| compound | space group | system | theory | remark | result |
|---|---|---|---|---|---|
| MgAl2O4 spinel | Fd-3m | vanadium (V, which isn't a vacancy) on Mg's site | DD-RSH-CAM | this method missed its lab check | highest stable charge 3 e; lowest stable charge -1 e |
| rhombohedral BaTiO3 | - | Zn_Ba center | HSE | the carriers may be the host's own; a charge may not be stable | highest stable charge 4 e |
| ferroelectric LiNbO3 | - | Ir_Li center | r2SCAN with HSE06 band edges | a further charge may be stable; the carriers may be the host's own; a charge may not be stable | highest stable charge 6 e |
| rhombohedral YOF | R-3m | Bi on Y's site | r2SCAN with HSE06 band edges | a further charge may be stable; the carriers may be the host's own; a charge may not be stable | highest stable charge 2 e |